Simulation summary

| Formula | Space group | Case | Method | Mean atomic volume [Å3/atom] |
|---|---|---|---|---|
| CuInSiSe4 | I-4 | - | DFT-PBEsol | 24.4 |
| trirutile-type MgBi2O6 | - | -1% isotropic strain within the (001) plane | DFT-PBEsol | 12.7 |